rev-vdW-DF2 gives the reaction CH2NH2* → CH2* + NH2* on Sc/Si-terminated ScSi(010) (axes c < a < b) a C-N separation at the saddle point for the dissociating bond of 2.37 angstrom, an imaginary frequency of the transition state (magnitude, rigid slab) of 279 cm⁻¹, a net charge on the adsorbate at the saddle point (Bader partitioning) of -1.07 e and a ΔE$_{ZPE}$‡ for the forward reaction of -0.16 eV.

rev-vdW-DF2 predicts that the reaction CNH2* → NH2* + C* on Al-terminated D023-ZrAl3(110) has a C-N separation at the saddle point for the dissociating bond of 2.13 angstrom, an imaginary frequency of the transition state (magnitude, rigid slab) of 310 cm⁻¹, a net charge on the adsorbate at the saddle point (Bader partitioning) of -2.46 e and a ΔE$_{ZPE}$‡ for the forward reaction of -0.09 eV.